Calculated properties

With HSEsol, we obtain for a 2D sheet of Li₂H₆PtO₆ (P3̄) (layer count 1) a theoretical minimum direct band gap of 4.948 eV. With HSE12, we obtain for neutral Ni_Rh (next to 8 Ni and 4 Rh) in Rh₃Ni₂ (I4/mmm) (25-atom supercell) (remark: doubtful: the cells may be in different spin or electronic states, so their differences needn't come from the stated change) a density of electronic states g(E) within roughly 0.4 eV on either side of the Fermi level of 0.428 states/eV per atom. With GGA-PBEsol, we obtain for corundum-type titanium(III) oxide (R3̄c) an elastic stiffness constant C33 of 333.8 GPa, an elastic stiffness constant C44 of 98.10 GPa, a Poisson's ratio (Voigt–Reuss–Hill average) of 0.329, a vL (polycrystal) of 8.685 km/s, a polycrystalline shear wave velocity of 4.385 km/s and a Debye characteristic temperature from elastic data of 675.5 K. As measured, Ti2O3 (R-3c) has a Poisson's ratio of 0.303 (α-Al2O3 type, 300 K, Hill average of single-crystal constants, ultrasonic pulse), a longitudinal speed of sound of 8.523 km/s (α-Al2O3 type, 300 K, Hill average of single-crystal constants, ultrasonic pulse), a transverse speed of sound of 4.543 km/s (α-Al2O3 type, 296 K, Hill average of single-crystal constants, ultrasonic pulse) and a Debye temperature of 674 K (corundum, calorimetric). With r2SCAN+rVV10, we obtain for neutral Sᵢ in cobalt(II) fluorosulfate (CoS₂O₆F₂) (P3̄) (33-atom supercell) a maximum host-atom displacement of 1.755 Å.